Calculated properties

Task: estimate the HSE06+D3 result for Te2PtS6 (C2/m).
Answer: calculated band gap 1.38 eV